{"compound": "CrNbCN (112̄0) surface", "space_group": "R3m", "system": "film 9.2 angstroms in thickness", "method": "r2SCAN meta-GGA", "density of states within about 0.2 eV of the Fermi energy [states/eV per atom]": 0.265, "spin polarization near the Fermi level [%]": -8.50, "largest on-site spin moment [μB]": 2.722}
{"compound": "Y4RhNi", "space_group": "C2/c", "system": "(001) surface, 5.0 Å film", "method": "r2SCAN+rVV10", "density of states within about 0.2 eV of the Fermi energy [states/eV per atom]": 0.898}